Relaxed structures from a DFT study of CoFe (Pm-3m); in shear on (112) along [-1-11]

They can include metastable forms, forms that only their symmetry keeps from distorting, and reference structures, such as a clean host or a free molecule. Many lattices were held, and may come from another functional.

The crystal (CoFe, net moment 4.5 μB), relaxed in PBEsol with its shear strain held at 1.4% and its other strains free:
{"group": "C2/m", "cell": {"a": 3.939, "b": 3.952, "c": 2.825, "beta": 90.12}, "sites": [["Co", "2a", 0, 0, 0], ["Fe", "2d", 0, 0.5, 0.5]]}

The crystal (CoFe, net moment 4.5 μB), relaxed in PBEsol with its shear strain held at 3.5% and its other strains free:
{"group": "C2/m", "cell": {"a": 3.906, "b": 3.937, "c": 2.861, "beta": 90.26}, "sites": [["Co", "2a", 0, 0, 0], ["Fe", "2d", 0, 0.5, 0.5]]}

The crystal (CoFe, net moment 4.4 μB), relaxed in PBEsol with its shear strain held at 7% and its other strains free:
{"group": "C2/m", "cell": {"a": 3.85, "b": 3.911, "c": 2.922, "beta": 90.42}, "sites": [["Co", "2a", 0, 0, 0], ["Fe", "2d", 0, 0.5, 0.5]]}

The crystal (CoFe, net moment 4.4 μB), relaxed in PBEsol with its shear strain held at 10.5% and its other strains free:
{"group": "C2/m", "cell": {"a": 3.795, "b": 3.886, "c": 2.983, "beta": 90.49}, "sites": [["Co", "2a", 0, 0, 0], ["Fe", "2d", 0, 0.5, 0.5]]}

The crystal (CoFe, net moment 4.4 μB), relaxed in PBEsol with its shear strain held at 14% and its other strains free:
{"group": "C2/m", "cell": {"a": 3.742, "b": 3.859, "c": 3.047, "beta": 90.48}, "sites": [["Co", "2a", 0, 0, 0], ["Fe", "2d", 0, 0.5, 0.5]]}

The crystal (CoFe, net moment 4.2 μB), relaxed in PBEsol with its shear strain held at 21% and its other strains free:
{"group": "C2/m", "cell": {"a": 3.642, "b": 3.794, "c": 3.176, "beta": 90.35}, "sites": [["Co", "2a", 0, 0, 0], ["Fe", "2d", 0, 0.5, 0.5]]}

The crystal (CoFe, net moment 4.3 μB), relaxed in PBEsol with its shear strain held at 19.25% and its other strains free:
{"group": "C2/m", "cell": {"a": 3.666, "b": 3.812, "c": 3.144, "beta": 90.39}, "sites": [["Co", "2a", 0, 0, 0], ["Fe", "2d", 0, 0.5, 0.5]]}

The crystal (CoFe, net moment 4.3 μB), relaxed in PBEsol with its shear strain held at 17.5% and its other strains free:
{"group": "C2/m", "cell": {"a": 3.691, "b": 3.828, "c": 3.111, "beta": 90.44}, "sites": [["Co", "2a", 0, 0, 0], ["Fe", "2d", 0, 0.5, 0.5]]}

The crystal (CoFe, net moment 4.8 μB), relaxed in r2SCAN with its shear strain held at 1.4% and its other strains free:
{"group": "C2/m", "cell": {"a": 3.986, "b": 4.003, "c": 2.858, "beta": 90.16}, "sites": [["Co", "2a", 0, 0, 0], ["Fe", "2d", 0, 0.5, 0.5]]}

The crystal (CoFe, net moment 4.8 μB), relaxed in r2SCAN with its shear strain held at 3.5% and its other strains free:
{"group": "C2/m", "cell": {"a": 3.951, "b": 3.993, "c": 2.893, "beta": 90.34}, "sites": [["Co", "2a", 0, 0, 0], ["Fe", "2d", 0, 0.5, 0.5]]}

The crystal (CoFe, net moment 4.8 μB), relaxed in r2SCAN with its shear strain held at 7% and its other strains free:
{"group": "C2/m", "cell": {"a": 3.892, "b": 3.976, "c": 2.951, "beta": 90.55}, "sites": [["Co", "2a", 0, 0, 0], ["Fe", "2d", 0, 0.5, 0.5]]}

The crystal (CoFe, net moment 4.8 μB), relaxed in r2SCAN with its shear strain held at 10.5% and its other strains free:
{"group": "C2/m", "cell": {"a": 3.832, "b": 3.961, "c": 3.01, "beta": 90.67}, "sites": [["Co", "2a", 0, 0, 0], ["Fe", "2d", 0, 0.5, 0.5]]}

The crystal (CoFe, net moment 4.8 μB), relaxed in r2SCAN with its shear strain held at 14% and its other strains free:
{"group": "C2/m", "cell": {"a": 3.774, "b": 3.948, "c": 3.071, "beta": 90.69}, "sites": [["Co", "2a", 0, 0, 0], ["Fe", "2d", 0, 0.5, 0.5]]}

The crystal (CoFe, net moment 4.7 μB), relaxed in r2SCAN with its shear strain held at 17.5% and its other strains free:
{"group": "C2/m", "cell": {"a": 3.714, "b": 3.94, "c": 3.131, "beta": 90.63}, "sites": [["Co", "2a", 0, 0, 0], ["Fe", "2d", 0, 0.5, 0.5]]}

The crystal (CoFe, net moment 4.7 μB), relaxed in r2SCAN with its shear strain held at 21% and its other strains free:
{"group": "C2/m", "cell": {"a": 3.652, "b": 3.939, "c": 3.188, "beta": 90.52}, "sites": [["Co", "2a", 0, 0, 0], ["Fe", "2d", 0, 0.5, 0.5]]}

The crystal (CoFe, net moment 4.7 μB), relaxed in r2SCAN with its shear strain held at 24.5% and its other strains free:
{"group": "C2/m", "cell": {"a": 3.588, "b": 3.945, "c": 3.245, "beta": 90.37}, "sites": [["Co", "2a", 0, 0, 0], ["Fe", "2d", 0, 0.5, 0.5]]}

The crystal (CoFe, net moment 4.7 μB), relaxed in r2SCAN with its shear strain held at 28% and its other strains free:
{"group": "C2/m", "cell": {"a": 3.524, "b": 3.953, "c": 3.3, "beta": 90.22}, "sites": [["Co", "2a", 0, 0, 0], ["Fe", "2d", 0, 0.5, 0.5]]}

The crystal (CoFe, net moment 4.7 μB), relaxed in r2SCAN with its shear strain held at 22.33% and its other strains free:
{"group": "C2/m", "cell": {"a": 3.628, "b": 3.941, "c": 3.21, "beta": 90.47}, "sites": [["Co", "2a", 0, 0, 0], ["Fe", "2d", 0, 0.5, 0.5]]}

The crystal (CoFe, net moment 4.6 μB), relaxed in RPBE with its shear strain held at 1.4% and its other strains free:
{"group": "C2/m", "cell": {"a": 4.041, "b": 4.055, "c": 2.898, "beta": 90.13}, "sites": [["Co", "2a", 0, 0, 0], ["Fe", "2d", 0, 0.5, 0.5]]}

The crystal (CoFe, net moment 4.6 μB), relaxed in RPBE with its shear strain held at 3.5% and its other strains free:
{"group": "C2/m", "cell": {"a": 4.005, "b": 4.042, "c": 2.933, "beta": 90.29}, "sites": [["Co", "2a", 0, 0, 0], ["Fe", "2d", 0, 0.5, 0.5]]}

The crystal (CoFe, net moment 4.6 μB), relaxed in RPBE with its shear strain held at 7% and its other strains free:
{"group": "C2/m", "cell": {"a": 3.946, "b": 4.02, "c": 2.994, "beta": 90.47}, "sites": [["Co", "2a", 0, 0, 0], ["Fe", "2d", 0, 0.5, 0.5]]}

The crystal (CoFe, net moment 4.6 μB), relaxed in RPBE with its shear strain held at 10.5% and its other strains free:
{"group": "C2/m", "cell": {"a": 3.888, "b": 3.999, "c": 3.056, "beta": 90.55}, "sites": [["Co", "2a", 0, 0, 0], ["Fe", "2d", 0, 0.5, 0.5]]}

The crystal (CoFe, net moment 4.5 μB), relaxed in RPBE with its shear strain held at 14% and its other strains free:
{"group": "C2/m", "cell": {"a": 3.831, "b": 3.979, "c": 3.119, "beta": 90.56}, "sites": [["Co", "2a", 0, 0, 0], ["Fe", "2d", 0, 0.5, 0.5]]}

The crystal (CoFe, net moment 4.5 μB), relaxed in RPBE with its shear strain held at 17.5% and its other strains free:
{"group": "C2/m", "cell": {"a": 3.774, "b": 3.961, "c": 3.181, "beta": 90.52}, "sites": [["Co", "2a", 0, 0, 0], ["Fe", "2d", 0, 0.5, 0.5]]}

The crystal (CoFe, net moment 4.5 μB), relaxed in RPBE with its shear strain held at 21% and its other strains free:
{"group": "C2/m", "cell": {"a": 3.717, "b": 3.941, "c": 3.244, "beta": 90.43}, "sites": [["Co", "2a", 0, 0, 0], ["Fe", "2d", 0, 0.5, 0.5]]}

The crystal (CoFe, net moment 4.4 μB), relaxed in RPBE with its shear strain held at 24.5% and its other strains free:
{"group": "C2/m", "cell": {"a": 3.665, "b": 3.916, "c": 3.309, "beta": 90.32}, "sites": [["Co", "2a", 0, 0, 0], ["Fe", "2d", 0, 0.5, 0.5]]}

The crystal (CoFe, net moment 4.5 μB), relaxed in RPBE with its shear strain held at 18.69% and its other strains free:
{"group": "C2/m", "cell": {"a": 3.754, "b": 3.955, "c": 3.202, "beta": 90.49}, "sites": [["Co", "2a", 0, 0, 0], ["Fe", "2d", 0, 0.5, 0.5]]}
